DFT results

r2SCAN+U gives triclinic CsCoRuF6 (No. 2) a mean Bader charge on cesium atoms of 0.95 e, a mean Bader charge on cobalt atoms of 1.57 e, a mean Bader charge on ruthenium atoms of 1.81 e and a mean Bader charge on fluorine atoms of -0.72 e.
DFT (r2SCAN) gives orthorhombic CoPt2Zn (No. 65) a mean Bader charge on cobalt atoms of 0.60 e, a mean Bader charge on platinum atoms of -0.64 e and a mean Bader charge on zinc atoms of 0.68 e.
DFT (r2SCAN) predicts that hexagonal Hf6MnGa2 (No. 189) has a mean Bader charge on hafnium atoms of 0.88 e, a mean Bader charge on manganese atoms of -1.97 e and a mean Bader charge on gallium atoms of -1.66 e.
DFT (r2SCAN) predicts that LiCo6P4 (P-6m2) has a mean Bader charge on lithium atoms of 0.88 e, a mean Bader charge on cobalt atoms of 0.17 e and a mean Bader charge on phosphorus atoms of -0.48 e.
DFT (r2SCAN) gives monoclinic Sr2Ti4O9F2 (No. 12) a mean Bader charge on strontium atoms of 1.70 e, a mean Bader charge on titanium atoms of 2.34 e, a mean Bader charge on oxygen atoms of -1.23 e and a mean Bader charge on fluorine atoms of -0.85 e.
r2SCAN+rVV10 gives tetragonal Cs3SnCl7 (No. 127) a mean Bader charge on cesium atoms of 0.88 e, a mean Bader charge on tin atoms of 2.15 e and a mean Bader charge on chlorine atoms of -0.69 e.
DFT (r2SCAN) predicts that tetragonal Nd2Ni2Cd (No. 127) has a mean Bader charge on neodymium atoms of 1.31 e, a mean Bader charge on nickel atoms of -0.99 e and a mean Bader charge on cadmium atoms of -0.63 e.
r2SCAN+U+rVV10 gives trigonal Rb3NaMn2Br8 (No. 164) a mean Bader charge on rubidium atoms of 0.88 e, a mean Bader charge on sodium atoms of 0.87 e, a mean Bader charge on manganese atoms of 1.30 e and a mean Bader charge on bromine atoms of -0.76 e.
r2SCAN+U predicts that rhombohedral Fe3CrSn2(PO4)6 (No. 146) has a mean Bader charge on iron atoms of 2.05 e, a mean Bader charge on chromium atoms of 2.02 e, a mean Bader charge on tin atoms of 2.11 e, a mean Bader charge on phosphorus atoms of 3.90 e and a mean Bader charge on oxygen atoms of -1.49 e.
r2SCAN+rVV10 gives C7H15NaO7Te (P21) a mean Bader charge on sodium atoms of 0.89 e, a mean Bader charge on hydrogen atoms of 0.36 e, a mean Bader charge on carbon atoms of 0.06 e, a mean Bader charge on oxygen atoms of -1.25 e and a mean Bader charge on tellurium atoms of 2.02 e.
DFT (r2SCAN) gives monoclinic Hf4Nb2Al3C3 (No. 15) a mean Bader charge on hafnium atoms of 1.56 e, a mean Bader charge on niobium atoms of 1.10 e, a mean Bader charge on aluminum atoms of -0.72 e and a mean Bader charge on carbon atoms of -2.09 e.
DFT (r2SCAN) predicts that orthorhombic Ti8IrAl2 (No. 71) has a mean Bader charge on titanium atoms of 0.76 e, a mean Bader charge on iridium atoms of -3.07 e and a mean Bader charge on aluminum atoms of -1.50 e.
DFT (r2SCAN) predicts that monoclinic La2RuCu (No. 11) has a mean Bader charge on lanthanum atoms of 1.17 e, a mean Bader charge on ruthenium atoms of -1.49 e and a mean Bader charge on copper atoms of -0.85 e.
DFT (r2SCAN) predicts that Ca2MgZn4Ge3 (P-4m2) has a mean Bader charge on calcium atoms of 1.40 e, a mean Bader charge on magnesium atoms of 1.48 e, a mean Bader charge on zinc atoms of -0.29 e and a mean Bader charge on germanium atoms of -1.04 e.
r2SCAN+U gives RbSn2MoF8 (P-1) a mean Bader charge on rubidium atoms of 0.92 e, a mean Bader charge on tin atoms of 1.60 e, a mean Bader charge on molybdenum atoms of 2.15 e and a mean Bader charge on fluorine atoms of -0.78 e.
DFT (r2SCAN) predicts that V4Rh5 (I4/mmm) has a mean Bader charge on vanadium atoms of 0.90 e and a mean Bader charge on rhodium atoms of -0.72 e.
r2SCAN+U predicts that monoclinic TlTiVF6 (No. 15) has a mean Bader charge on thallium atoms of 0.93 e, a mean Bader charge on titanium atoms of 2.20 e, a mean Bader charge on vanadium atoms of 1.62 e and a mean Bader charge on fluorine atoms of -0.79 e.
DFT (r2SCAN) gives tetragonal V2Rh3In (No. 123) a mean Bader charge on vanadium atoms of 1.16 e, a mean Bader charge on rhodium atoms of -0.94 e and a mean Bader charge on indium atoms of 0.50 e.
r2SCAN+U gives triclinic CsSn2VF8 (No. 2) a mean Bader charge on cesium atoms of 0.91 e, a mean Bader charge on tin atoms of 1.61 e, a mean Bader charge on vanadium atoms of 2.14 e and a mean Bader charge on fluorine atoms of -0.78 e.
DFT (r2SCAN) gives triclinic silica (SiO2) (No. 1) a mean Bader charge on silicon atoms of 3.37 e and a mean Bader charge on oxygen atoms of -1.68 e.
r2SCAN+rVV10 gives orthorhombic Eu5Cd2Sb5F (No. 63) a mean Bader charge on europium atoms of 1.37 e, a mean Bader charge on cadmium atoms of 0.11 e, a mean Bader charge on antimony atoms of -1.23 e and a mean Bader charge on fluorine atoms of -0.87 e.
DFT (r2SCAN) gives monoclinic La3Pt3In8 (No. 12) a mean Bader charge on lanthanum atoms of 1.46 e, a mean Bader charge on platinum atoms of -1.45 e and a mean Bader charge on indium atoms of -0.01 e.
r2SCAN+rVV10 predicts that monoclinic Na2MnPa2Se6 (No. 12) has a mean Bader charge on sodium atoms of 0.86 e, a mean Bader charge on manganese atoms of 1.20 e, a mean Bader charge on protactinium atoms of 2.10 e and a mean Bader charge on selenium atoms of -1.19 e.
r2SCAN+rVV10 gives orthorhombic antimony triselenide (No. 62) a mean Bader charge on antimony atoms of 1.01 e and a mean Bader charge on selenium atoms of -0.67 e.